Computed values

crystal, case, theory, d(Rh–O) at the transition state for the bond being cleaved [Å], "imaginary frequency of the transition state (magnitude, rigid slab) [cm-1]", net Bader charge of the adsorbate at the transition state [e], "ZPE correction to Ea,fwd [eV]"
reaction Rh(hfac)* → Rh* + hfac* on Rh(111), hfac: hexafluoroacetylacetonate, rev-vdW-DF2, 2.72, 35, -0.97, -0.01